{"formula": "film of palmierite-type Ba3V2O8(0001) on cubic MgAl2O4(111)", "xc": "r²SCAN+rVV10", "separation work [J/m2]": 2.34, "minimum distance across the interface d_min [angstrom]": 1.94, "interface dipole potential [eV]": -1.05}
{"formula": "Zr2Ru5SiB2", "sg": "P4/mbm, No. 127", "xc": "r2SCAN", "G [GPa]": 135, "Young's modulus (Y) [GPa]": 346}
{"formula": "R-3m La2GeI2(0001) on P63mc ZnS(0001)A [4H polytype]", "xc": "r²SCAN+rVV10 with HSE06 band edges", "VBM of the film relative to the substrate [eV]": 2.16, "CBM of the film relative to the substrate [eV]": -0.644}
{"formula": "film of fcc Pd(111) on orthorhombic TiSi(110), lattice match 4", "xc": "r²SCAN+rVV10", "separation work [J/m2]": 4.03, "minimum distance across the interface d_min [angstrom]": 2.24, "contact potential [eV]": 1.17}
{"formula": "trigonal TiTe2(0001)/orthorhombic Ag2BaSnSe4(001)", "xc": "r²SCAN+rVV10 with HSE06 band edges", "remark": "this method failed a lab check: a barrier's change between two metals on one substrate", "Ec − EF at the interface [eV]": 0.784, "EF − Ev at the interface [eV]": 0.0891}
{"formula": "film of cubic Ca3SnO(100) on P-AuBr(001)", "xc": "r²SCAN+rVV10", "separation work [J/m2]": 1.75, "minimum distance across the interface d_min [angstrom]": 2.80, "interface dipole potential [eV]": -3.68}
{"formula": "HfSiO4 with a Sb3Pd overlayer", "xc": "r²SCAN with HSE06 band edges", "remark": "a learned potential made the glass; doubtful", "EF − Ev at the interface [eV]": 4.17}
{"formula": "Pnma Bi2S3(100) on P31c Si3N4(10-10)", "xc": "r²SCAN+rVV10", "separation work [J/m2]": 1.14, "minimum distance across the interface d_min [angstrom]": 2.13, "interface dipole potential [eV]": -0.491}
{"formula": "cubic BAs(111)B/cubic Ge(111) heterojunction", "xc": "r²SCAN+rVV10 with HSE06 band edges", "VBM of the film relative to the substrate [eV]": -0.503, "CBM of the film relative to the substrate [eV]": 0.580}
{"formula": "film of orthorhombic Ta5B6(010) on orthorhombic Nb3B4(001)", "xc": "r²SCAN+rVV10", "minimum distance across the interface d_min [angstrom]": 2.35}
{"formula": "tetragonal ZrO2(001)/tetragonal BiOF(001) heterojunction", "xc": "r²SCAN+rVV10 with HSE06 band edges", "VBM of the film relative to the substrate [eV]": -0.135, "CBM of the film relative to the substrate [eV]": 1.35}
{"formula": "Sn(100)/SiO2(110) (rutile structure) interface", "xc": "r²SCAN+rVV10", "interfacial distance [angstrom]": 2.27}
{"formula": "film of rhombohedral Ga2O3(01-12) on monoclinic Ta2O5(100)", "xc": "r²SCAN+rVV10", "separation work [J/m2]": 3.00, "minimum distance across the interface d_min [angstrom]": 1.90, "interface dipole potential [eV]": -1.09}
{"formula": "fcc Au(111)/TiO2(101) [I41/amd], lattice match 2", "xc": "r²SCAN+rVV10 with HSE06 band edges", "remark": "this method failed a lab check: a barrier's change between two metals on one substrate", "Ec − EF at the interface [eV]": 0.297, "EF − Ev at the interface [eV]": 3.30, "observed": "Au on TiO2 (amorphous): Schottky barrier for electrons 0.75 eV (303 K, ideality factor 15.6, ALD film, nanostructured Au contacts, I-V)"}
{"formula": "rhombohedral BaTiO3(11-20)/tetragonal SnO2(110) heterojunction, lattice match 4", "xc": "r²SCAN+rVV10 with HSE06 band edges", "VBM of the film relative to the substrate [eV]": 0.299, "CBM of the film relative to the substrate [eV]": 1.11}
{"formula": "film of rhombohedral Ga2O3(01-12) on tetragonal BaSe3(001), lattice match 2", "xc": "r²SCAN+rVV10", "separation work [J/m2]": 0.591, "minimum distance across the interface d_min [angstrom]": 2.50, "interface dipole potential [eV]": -0.352}